{"formula": "amorphous Ga-Zn oxide (Ga:Zn = 5:1)", "case": "O atom (bonded to 2 Ga and 1 Zn; 2.37 Å from the defect) at interstitial H (charge -1; as H on metal; nearest metals Zn at 1.7 Å, Ga at 1.7 Å, Zn at 2.5 Å, Ga at 2.9 Å and Ga at 3.1 Å)", "xc": "r²SCAN", "remark": "not checked against measurements; a learned potential made the glass; usually not the lowest form at this charge; without the cell's charged background, about 0.2 eV higher per unit of positive charge; with the core hole its sign may differ", "initial-state ΔBE(O 1s) vs. the O mean in the defect-free film [eV]": -0.49, "O 1s binding energy shift without final-state effects, relative to the same atom in the absence of the defect [eV]": -0.43}
{"formula": "HfZrO4", "sg": "Pc", "case": "C on O's site next to Y on Zr's site, an ordered alloy, in its lowest form at each charge", "xc": "HSE06", "remark": "not checked against measurements", "lowest eigenvalue of the elastic dipole tensor in charge state -1, with the Fermi level at the VBM (positive for lattice expansion) [eV]": 5.9, "intermediate principal double-force moment of the defect (elastic dipole, positive = expansive), charge -1, Fermi level at the top of the valence band [eV]": 10.8, "most positive principal value of the elastic dipole tensor for charge state -1, Fermi level pinned at the VBM (positive for an expansive defect) [eV]": 23.0}
{"formula": "β-Si3N4(0001) functionalized with 6.0 NH2 and 6.0 NH per square nanometer", "case": "reaction N-H* + GeF4 → N-GeF3* + HF (first ligand exchange), 1.50 nm² supercell", "xc": "HSE06-D3(BJ)//r2SCAN+rVV10", "remark": "r2SCAN+rVV10 missed its lab check on barriers", "transition-state energy above the adsorbed reactants [eV]": 0.97, "transition state energy E_TS referenced to the non-interacting reactants [eV]": -0.46, "activation barrier for the reverse reaction, starting from the adsorbed products [eV]": 0.24, "overall energy barrier including desorption (largest rise from any state to a subsequent one) [eV]": 0.97}
{"formula": "Al3Sc", "sg": "Pm-3m, cubic", "case": "Sb_Sc center", "xc": "r²SCAN", "remark": "not checked against measurements", "solution energy of Sb relative to bulk Sb and bulk Sc [eV]": 4.44}
{"formula": "CoSi2", "sg": "Fm-3m, cubic", "case": "Ar_i center, Ar replaces Co and the displaced Co goes off-lattice (lowest-energy site), 8 Si/1 Co neighbours, vs. Ar gas", "xc": "PBEsol on rescaled r2SCAN geometries", "remark": "not checked against measurements", "solution energy E_sol excluding zero-point energy [eV]": 7.14, "heat of solution with the ZPE correction calculated in r2SCAN [eV]": 7.18}
{"formula": "planar-constrained hexagonal h-AlN with 16.7% of the cations replaced by Zn and 16.7% by Hf", "case": "epitaxially strained to the (0001) plane of the wurtzite phase at -3% biaxial strain, single Al32Zn8Hf8N48 SQS", "xc": "r2SCAN+rVV10", "remark": "not checked against measurements", "energy above the wurtzite film [meV per formula unit]": 522.1}
{"formula": "amorphous GaZnO_x (Ga/Zn = 1/1)", "case": "O atom (bonded to 2 Ga and 1 Zn; 3.18 Å from the defect) at interstitial H (charge +1; as a hydroxyl; nearest metals Ga at 2.4 Å, Zn at 2.5 Å, Ga at 2.6 Å, Zn at 3.1 Å and Zn at 3.1 Å)", "xc": "r²SCAN", "remark": "such values missed their lab check; a learned potential made the glass; includes a lasting rearrangement of the glass", "¹⁷O quadrupolar coupling constant C_Q [MHz]": 5.57, "asymmetry parameter of the nuclear quadrupole interaction": 0.50}
{"formula": "α-quartz SiO2", "case": "(Mg_Si + N_O) complex, lowest formation energy configuration for each q", "xc": "HSE06", "remark": "the supercell may bias an open shell's anisotropy; not checked against measurements", "ΔE^f (q = 0, hydrostatic, ΔV/V_0 = -1.5%) [meV]": -52, "ΔE^f (q = 0, hydrostatic, ΔV/V_0 = +1.5%) [meV]": 63, "formation energy at -2% (001) biaxial strain relative to the unstrained crystal, q = 0 [meV]": -257, "formation energy at -1% strain under [100] uniaxial stress relative to the unstrained crystal, charge state 0, energetically most favourable orientation [meV]": -197, "formation energy at +1% strain under [100] uniaxial stress relative to the unstrained crystal, charge state 0, energetically most favourable orientation [meV]": -79}
{"formula": "bare β-Ga2O3(010)", "case": "O atom (bonded to C, and to Ga of the surface; O-C 1.17 Å, O-surface Ga 2.17 Å) of intact adsorbed Mo(CO)6, coverage 0.73 per nm²", "xc": "PBEsol ΔSCF on r2SCAN+rVV10 geometries", "remark": "not checked against measurements; the surface is metastable, as it has a lower form", "core-level O 1s binding-energy shift relative to O bonded to C in gaseous hexacarbonylmolybdenum [eV]": -0.25}
{"formula": "reaction Al(iPr-amd)(CH3)2* → Al(iPr-amd)(CH3)* + CH3* on Al-terminated Ni2Al3(10-11)", "case": "iPr-amd: N,N'-diisopropylacetamidinate", "xc": "r2SCAN+rVV10//rev-vdW-DF2", "remark": "the same calculation in rev-vdW-DF2 missed its lab check; the barrier may be too low, as DFT didn't follow the whole path; the barrier may be far too high, as the path may not begin at the reactant's lowest pose", "forward activation barrier from the adsorbed reactant [eV]": 0.69, "E_TS relative to the gas-phase reactant [eV]": -1.17}
{"formula": "uncoated θ-TaN(0001) whose outermost layer is Ta", "case": "ordered monolayer of the carboxylic acid C19H38O2 (R-COOH → RCOO* + ½ H2, R = octadecyl), coverage 3.84 molecules nm⁻², 2 per surface cell", "xc": "BEEF-vdW on rev-vdW-DF2 geometries", "remark": "not checked against measurements", "bare-surface work function Φ_0 [eV]": 5.25}
{"formula": "amorphous multicomponent oxide with In, Ga and Zn cations in a mole ratio of 1:3:6", "case": "O atom (bonded to 2 Ga and 2 Zn at 1.87 to 2.13 Å), undefected host, quenched structure no. 6", "xc": "LAK on r2SCAN geometries", "remark": "such values missed their lab check; a learned potential made the glass", "¹⁷O quadrupolar coupling constant C_Q [MHz]": 4.40}
{"formula": "GaN", "sg": "P63mc, hexagonal", "case": "interstitial beryllium at an a-type threading edge dislocation (TED), Burgers vector 1/3⟨11-20⟩, line along [0001], glide plane (1-100), core structure: 5/7 ring, one defect per 10.4 Å of line", "xc": "r²SCAN", "d_NN(Be) at the dislocation core, q = 0 [Å]": 1.54, "net atomic charge of Be at the dislocation core from Löwdin population analysis, charge state 0 [e]": 1.58, "distance of the lowest-energy site from the dislocation core centre, charge state 0 [Å]": 0.2, "excess Voronoi volume, in the undecorated dislocation core, of the lowest-energy site for defect charge 0 [%]": -1.6}
{"formula": "3C-SiC", "case": "Rh_Si center, total spin moment of 0 μB in the +1 charge state and 1 μB in the 0 charge state", "xc": "HISS", "remark": "this method missed its lab check", "(+1/0) defect level above the top of the valence band [eV]": 1.90, "(+1/0) defect level below the bottom of the conduction band [eV]": 0.86}
{"formula": "antipolar Pbca phase of Hf0.5Zr0.5O2 with Y substituted on 12.5% of the cation sites and 3.12% of the O sites vacant for charge compensation", "case": "ε_xx = ε_yy = -2% referred to the polar phase's (001) plane, this phase's own lowest-energy orientation, one SQS realization, Hf14Zr14Y4O62", "xc": "LDA", "remark": "not checked against measurements", "pseudocubic short-axis length [Å]": 4.935, "middle pseudocubic lattice parameter [Å]": 5.091, "largest pseudocubic lattice parameter [Å]": 5.237}
{"formula": "gaseous ZrO2", "case": "name: zirconium dioxide", "xc": "G0W0@ωB97X-D3(BJ)//ωB97X-D3(BJ)", "remark": "not checked against measurements", "binding energy of the occupied level numbered 7 from the HOMO, degenerate sets counted once [eV]": 25.2, "binding energy of the occupied level numbered 8 from the HOMO, degenerate sets counted once [eV]": 37.2}